DFT results

C₁₀H₁₆ClNO (P2₁, No. 4) by r2SCAN+rVV10 → number of electrons in occupied 2p states per C atom 2.9, centre of gravity of the occupied C 2p states with respect to the top of the valence band -4.40 eV, number of electrons in occupied 1s states per H atom 0.6, centre of gravity of the occupied H 1s states with respect to the top of the valence band -5.27 eV, number of electrons in occupied 2p states per O atom 4.8, centre of gravity of the occupied O 2p states with respect to the top of the valence band -3.66 eV
V₂TiSb (Ama2, No. 40) by DFT (r2SCAN) → number of electrons in occupied 5p states per Sb atom 3.7, centroid of the occupied Sb 5p PDOS (EF = 0) -4.32 eV
Cu₆IO₈Br (Fm-3m, No. 225) by DFT (r2SCAN) → number of electrons in occupied 2p states per O atom 5.0, centre of gravity of the occupied O 2p states with respect to the top of the valence band -4.54 eV
FeKPO₄ (P2₁/c, No. 14) by r2SCAN+U → number of electrons in occupied 2p states per O atom 5.1, centre of gravity of the occupied O 2p states with respect to the top of the valence band -4.27 eV